Calculated properties

Within rev-vdW-DF2//r²SCAN+rVV10, MeOH adsorbed on GaAs(100)-(2×2), ending in As dimers with one H each (coverage 0.78 per nm², intact) (remark: not checked against measurements) is found to have an adsorption energy, defined as E(adsorbate/surface) − E(surface) − E(free adsorbate) of -0.35 eV.